Simulation summary

Compound  Theory  Nearest Mg neighbor distance in the transition-state geometry of the most favorable hop [Å]  Elevation above the unadsorbed surface's outermost atom at the activated state of the easiest hop [Å]  Magnitude of the adatom's Hirshfeld magnetic moment (spin only) at the easiest hop's transition state [μ_B]
isolated Si adatom on Mg(0001)  r2SCAN+rVV10  2.61  1.78  0.00